Simulation summary

Within WC, Co2AlSi (Fm-3m) (spins ferromagnetic) is found to have a magnetic moment per atom of 0.27 μB per atom.
Ca6Fe2O (Fm-3m) was studied in r2SCAN (remark: doubtful: the run may have ended in a false, metastable or unconverged electronic or spin state), where its magnetic moment per atom equals 0.49 μB per atom.
Within HSE06, MgMnCu2N (P4/mmm, tetragonal) (remark: not the ground state) is found to have a magnetic moment per atom of 0.62 μB per atom.
GdYO4 (Cm, monoclinic) (fixed LuYO4 cell) was studied in DD-RSH-CAM, where its magnetic moment per atom equals 1.17 μB per atom.
Within PBEsol, Co2Ni3Al3 (Amm2, orthorhombic) is found to have a magnetic moment per atom of 0.13 μB per atom.
Within PBEsol, Fe4CoAl2 (R-3m, rhombohedral) is found to have a magnetic moment per atom of 1.08 μB per atom.
WCr2PtP (P4/mmm, tetragonal) was studied in SCAN, where its magnetic moment per atom equals 0.00 μB per atom.
FeCo4Pd2Pt3 (Pmm2) (at 5 GPa) was studied in PBEsol, where its magnetic moment per atom equals 1.19 μB per atom.
Within r2SCAN, Rb3CrS4 (I-43m) (on the lattice of Rb3CrSe4) is found to have a magnetic moment per atom of 0.12 μB per atom.
Within PBEsol, MgVBr6 (R-3, rhombohedral) (biaxially strained by -3% in the (0001) plane) is found to have a magnetic moment per atom of 0.12 μB per atom.
Within HSE06, FeCo3Ni3 (P63/m) (-2.4% biaxial strain in the (0001) plane) is found to have a magnetic moment per atom of 1.47 μB per atom.
brucite-type H2NiO2 was studied in HSE06, where its magnetic moment per atom equals 0.40 μB per atom.